1. orthorhombic Ba2SrCaTi4O12 (space group Imm2): rigid-ion Morse (force field) (remark: doubtful: the cell and its end members may not have kept one structure) mixing energy relative to BaSrTi2O6 and BaCaTi2O6 in the Cm structure 1.692 meV per atom